Calculations on ordered Zr0.25Ti0.75Si0.75Ge0.25 [Pm, monoclinic] with PBE yield a density of states within about 0.2 eV of the Fermi level of 0.363 states/eV per atom.

Calculations on In2CdGeO6 [P-6m2, hexagonal] with SCAN yield a density of states within about 0.2 eV of the Fermi level of 0.078 states/eV per atom.

Calculations on ordered W0.5Mo0.5 [Ama2, orthorhombic] (+2.4% (010) biaxial strain) with optB88-vdW yield a density of states within about 0.2 eV of the Fermi level of 0.531 states/eV per atom.

Calculations on simple cubic Sb with PBE+D3(BJ) (remark: doubtful) yield a density of states within about 0.2 eV of the Fermi level of 0.475 states/eV per atom.

Calculations on LiSi [Immm, orthorhombic] with LDA+SOC yield a density of states within about 0.2 eV of the Fermi level of 0.175 states/eV per atom and a mean Fermi velocity of 6.376 10⁵ m/s.

Calculations on a two-dimensional (2D) nanosheet of ReMoS4 (biaxial strain ε_∥ = +3%) with LDA yield a density of states within about 0.2 eV of the Fermi level of 0.572 states/eV per atom, an energy relative to the unstrained cell of 17.31 meV/atom and a mean in-plane stress, positive in tension of 2.743 N/m.

With PW91, we obtain for InCoNi [P6_3/mmc, hexagonal] a density of states within about 0.2 eV of the Fermi level of 1.264 states/eV per atom, a spin polarisation near the Fermi level of -47.57 % and a largest spin moment on one atom of 0.788 μB.

With PW91, we obtain for MnCo3PbGa3 [R3] (-1% biaxial strain in the (0001) plane) (remark: doubtful) a density of states within about 0.2 eV of the Fermi level of 0.418 states/eV per atom and a spin polarisation near the Fermi level of -13.86 %.

With r²SCAN, we obtain for Ni2Ir3CoSi3 [P3m1, trigonal] a density of states within about 0.2 eV of the Fermi level of 0.485 states/eV per atom, a spin polarisation near the Fermi level of -21.03 % and a largest spin moment on one atom of 1.407 μB.

Calculations on AlLaLi2 [Fm-3m, cubic] with RPBE+D3 yield a density of states within about 0.2 eV of the Fermi level of 0.328 states/eV per atom, a shear modulus (Hill average) of 24.37 GPa, a Young's modulus (Hill average) of 59.78 GPa, an elastic constant C11 of 64.13 GPa, an elastic constant C12 of 22.59 GPa and an elastic constant C44 of 27.12 GPa.

With rVV10, we obtain for NbSe2 [R-3m] (on the lattice of NbS2) a density of states within about 0.2 eV of the Fermi level of 0.563 states/eV per atom and a mean Fermi velocity of 5.209 10⁵ m/s.

Calculations on Au2Bi [Fd-3m] with PBE yield a density of states within about 0.2 eV of the Fermi level of 0.231 states/eV per atom.

Calculations on NiPdSi [P-62m, hexagonal] with LDA yield a density of states within about 0.2 eV of the Fermi level of 0.247 states/eV per atom.

With PBEsol, we obtain for ordered Ga0.5Al0.5Bi [R3m, rhombohedral] (remark: doubtful) a density of states within about 0.2 eV of the Fermi level of 0.052 states/eV per atom.

Calculations on ZrPtSi4 [Amm2] (at 6 GPa) with PBEsol yield a density of states within about 0.2 eV of the Fermi level of 0.453 states/eV per atom.

Calculations on Pd2InSb [Pmma] (+2% biaxial strain in the (010) plane) with PBEsol yield a density of states within about 0.2 eV of the Fermi level of 0.503 states/eV per atom.

With PBE+rVV10L, we obtain for InNaO [P4/mmm] (+2.4% biaxial strain in the (001) plane) a density of states within about 0.2 eV of the Fermi level of 0.224 states/eV per atom, a mean Fermi velocity of 5.305 10⁵ m/s, an energy relative to the unstrained cell of 4.663 meV/atom and a mean in-plane stress, positive in tension of 1.810 GPa.

With rev-vdW-DF2, we obtain for Cr2AsBr2I [Pmm2, orthorhombic] a density of states within about 0.2 eV of the Fermi level of 0.330 states/eV per atom, a spin polarisation near the Fermi level of 95.55 % and a largest spin moment on one atom of 3.176 μB.

Calculations on CuNb [R-3m, rhombohedral] with rSCAN yield a density of states within about 0.2 eV of the Fermi level of 0.835 states/eV per atom and a mean Fermi velocity of 5.616 10⁵ m/s.

Calculations on CsCl-type PbLi (uniaxially strained by -2.4% along [110]) with PBE yield a density of states within about 0.2 eV of the Fermi level of 0.341 states/eV per atom and a mean Fermi velocity of 13.81 10⁵ m/s.

With r²SCAN, we obtain for MnSiSb2 [P3m1, trigonal] (+3% (0001) biaxial strain, out-of-plane dimension fixed) a density of states within about 0.2 eV of the Fermi level of 0.359 states/eV per atom, a mean Fermi velocity of 5.400 10⁵ m/s, a spin polarisation near the Fermi level of -20.51 % and a largest spin moment on one atom of 3.946 μB.

With GFN1-xTB (tight binding), we obtain for Ag2I3 [R-3c, rhombohedral] a density of states within about 0.2 eV of the Fermi level of 1.020 states/eV per atom.

Calculations on ordered Ta0.5Nb0.5C [P-6m2, hexagonal] (same cell size and shape as TaNbN2) with WC (remark: doubtful) yield a density of states within about 0.2 eV of the Fermi level of 0.245 states/eV per atom.

Calculations on AuSbSSe [Amm2] (at 1 GPa) with PBEsol yield a density of states within about 0.2 eV of the Fermi level of 0.237 states/eV per atom and a mean Fermi velocity of 8.294 10⁵ m/s.